Within optB88-vdW//rev-vdW-DF2, CH3N(CH2)CH2CH2N(CH3)CH3* dissociation into CH3N(CH3)CH2CH2NCH3* and CH2* on the Ni/Si-terminated NiSi(111) surface (remark: not checked against measurements) is found to have a reaction energy with each species adsorbed separately of -0.96 eV.

the reaction Co(EtCp)2* + H* → Co(EtCp)* + EtCpH* on Si-terminated CoSi2(111) (EtCpH: 1-ethylcyclopentadiene) was studied in r2SCAN+rVV10//rev-vdW-DF2 (remark: this method puts whole depositions too far uphill), where its reaction energy with each species adsorbed separately equals -1.51 eV.